Computed values

Q: What does PBEsol ΔSCF on r2SCAN+rVV10 geometries give for a C atom (bonded to 3 H and N; one of 2 alike) of intact adsorbed HNMe2 on α-cristobalite SiO2(101) with 4.9 F per nm² (coverage 0.61 per nm²) (remark: not checked against measurements)?
A: The core-level C 1s binding-energy shift (relative to C bonded to 3 H and N in gaseous HNMe2) is 0.88 eV.